DFT results

Within HSE06 ΔSCF on r²SCAN+rVV10 geometries, a surface Hf atom (bonded to 6 O, and to Cl of the adsorbate; 1.5 Å below the adsorbate-free surface's top heavy atom; one of 2 alike) beside reacted WCl6 (split into Cl5W (on Hf and O) and Cl (on Hf)) on (-111)-oriented monoclinic HfO2 after surface hydroxylation (2.3 × 10¹⁴ terminal and 2.3 × 10¹⁴ bridging OH groups/cm²) (coverage 0.76 per nm²) (remark: its lab check passed, but had no case like this; other products may be lower; less sure for a transition metal in a compound) is found to have a Hf 4f7/2 core-level shift with respect to the substrate line of 0.07 eV.